First-principles data

Within PBEsol, Ba2HFCl2 (P-4m2) is found to have a compression modulus of 43 GPa.
Within HSEsol, PdSi2 (I4/mcm) is found to have a volume per atom of 14 Å³/atom.
MgCuPdZn (F-43m) was studied in rSCAN, where its ΔEf equals -0.4 eV/atom.
Within r2SCAN, Rb5NaO2Te (P4/mmm) (remark: without LO-TO splitting) is found to have a highest-frequency Γ mode without LO–TO splitting of 426 1/cm.
AgIr2CuAl4 (P4mm) was studied in HSE06 (remark: doubtful: it includes the strain energy of another functional's geometry), where its ΔEf equals -0.6 eV/atom.
Mg3Zn3GeS8 (C2/m) was studied in PBEsol, where its ΔEf equals -0.9 eV/atom.
Within r2SCAN+rVV10, ordered WSe1.25Te0.75 (P3m1) (+3% strain along the [1-100] axis, no transverse cell relaxation) is found to have an energy relative to the unstrained structure of 10.53 meV/atom and a stress along the uniaxial loading direction (positive for tension) of 4.854 GPa.
Within PET-OMAD-S (machine-learned potential), YRhAu2 (P4/mmm) is found to have a ΔEf of -0.7 eV/atom.
In2LuAlSe6 (R3) was studied in PBEsol, where its single-crystal elastic constant C33 equals 101.1 GPa, its single-crystal elastic constant C44 equals 26.28 GPa, its ω_max(Γ) of the simulation cell equals 270.1 1/cm, its Poisson's ratio (Hill) equals 0.331, its polycrystalline P-wave velocity equals 4.074 km/s and its vt (polycrystal) equals 2.046 km/s.
Cd4TeSe3 (P-43m) was studied in PBEsol, where its calculated energy band gap equals 0.4 eV.
ordered Cs0.75K0.25H (Pm-3m) was studied in r2SCAN, where its hole effective mass (harmonic mean over directions) equals 0.698 m_e and its ω_max(Γ) of the simulation cell equals 556.1 1/cm.
Within B1WC, LiVCoAl (F-43m) (+1.2% biaxial strain in the (001) plane) is found to have a calculated direct gap Eg,dir of 1.497 eV, an energy relative to the unstrained structure of 2.842 meV/atom and a mean in-plane stress σ∥ (positive = tensile) of 3.554 GPa.
Within r2SCAN+rVV10, MgMoSe4 (C2/c) (remark: without LO-TO splitting) is found to have a highest-frequency Γ mode without LO–TO splitting of 333 1/cm.
Al4N2PAs (Pmm2) was studied in r2SCAN, where its volume per atom equals 15 Å³/atom.
La2AgSi (Pmmm) was studied in HSE06, where its ΔEf equals -0.5 eV/atom.
Al3BN2P2 (P-4m2) (at 4 gigapascals) was studied in WC, where its calculated energy band gap equals 0.2 eV.
Within PET-OMAD-S (machine-learned potential), In2SnPb (I-4m2) (-1% [010] uniaxial strain) (remark: doubtful: it relaxed to a cell whose proportions differ from the given one's by over 8%) is found to have an energy relative to the unstrained structure of 0.178 meV/atom and a stress along the uniaxial loading direction (positive for tension) of -0.220 GPa.
Sc2TeSe3 (P1) (-4.5% biaxial strain in the (010) plane) was studied in r2SCAN, where its lowest ω_opt(Γ) (< 0 if imaginary) equals 50.97 1/cm.
Within GW (G0W0@r2SCAN), AlBNP (Pmc2_1) (under biaxial strain of +3% in the (100) plane) (remark: doubtful: the pseudopotential, basis or grid may have caused an error) is found to have a calculated energy band gap of 1.7 eV.
Within PBEsol, Ti2MnRu (Fm-3m) is found to have a ΔEf of -0.5 eV/atom.
Within HISS, BaPt2In2 (I4/mmm) (at 3 GPa) is found to have a calculated energy band gap of 0.0 eV.
Within r2SCAN, CaNiZnSi2 (I-4m2) is found to have a lowest ω_opt(Γ) (< 0 if imaginary) of 112.7 1/cm.
Rb3ReO4 (I-42m) (lattice parameters set to Cs3ReO4 values) was studied in r2SCAN, where its static k value equals 15.
MoIr3 (P6_3/mmc) was studied in AM05, where its calculated energy band gap equals 0.0 eV.